{"formula": "baddeleyite (zirconia)", "case": "C–F complex (C(O)–F(O)), charge 0, spin 1/2, on the O site with 4 Zr at a mean 2.21 Å and the O site with 3 Zr at a mean 2.09 Å, about C1 symmetry, nucleus: Zr with 5 O at 2.03 to 2.30 Å, 1 C at 2.20 Å and 1 F at 2.35 Å, 2.2 Å from the atom with the most spin", "xc": "PBEsol on HSE06 geometries", "remark": "this charge is never the stable one; the isotropic part is numerically unsure by about 3 MHz; the isotropic part lacks core polarization", "isotropic component of the ⁹¹Zr hyperfine tensor [MHz]": -28.1}